DFT results

BaAg₂ZrS₄ (I222, #23) | r2SCAN and r2SCAN+rVV10 | na: 2.589 | refractive index for light polarized along the b axis: 2.562 | refractive index for light polarized along the c axis: 2.509